First-principles data

| compound | symmetry | system | theory | remark | result | experiment |
|---|---|---|---|---|---|---|
| B6NP2As3 | P3m1, no. 156 | - | MACE-MPA-0 (machine-learned potential) | - | formation energy per atom -0.04 eV/atom | - |
| dhcp Al | P63/mmc, no. 194 | initial symmetry P63/mmc | GGA-PBEsol | - | bulk modulus K 82 GPa | Al (Fm-3m): bulk modulus = 76 GPa (polycrystal, average value) |
| cesium indium chloride CsInCl4 | P42/nmc, no. 137 | ε_biax = -2.25% in the (001) plane | GGA-PBEsol | doubtful | hole effective mass (harmonic mean over directions) 1.587 m0 | - |
| Pb4Sb2S5Te2 | R-3m, no. 166 | - | LDA | doubtful: it includes the strain energy of another functional's geometry | formation energy per atom -0.45 eV/atom | - |
| MnFePd3Ni3 | Pmm2 | - | PET-OMat-S (machine-learned potential) | - | lowest zone-center optical phonon frequency (negative if imaginary) 107.7 cm^-1 | - |
| TiSO5 | Pnma, no. 62 | - | HSEsol | - | calculated lowest direct band-gap energy E_dir 3.584 eV | - |
| niobium sulfide Nb2S5 | I4/mmm, no. 139 | under an applied pressure of 2 GPa | GGA-PBEsol | - | density of states within about 0.2 eV of the Fermi energy 0.422 states/eV per atom | - |
| Sc2RuBiO6 | R3 | -1.5% biaxial strain in the (0001) plane | GGA-PBE | - | V/N 12.7 Å³ per atom | - |